DFT results

rev-vdW-DF2 predicts that Ge4 S1 Se2 Te1 (Pm) has an a-axis lattice constant of 4.467 Å, a b-axis lattice constant of 3.919 Å, a cell length c of 11.02 Å, a ρ_calc of 5.235 g cm⁻³, an avg. NN distance rNN of 2.563 Å and a lattice parameter β (conventional cell) of 90.65 deg.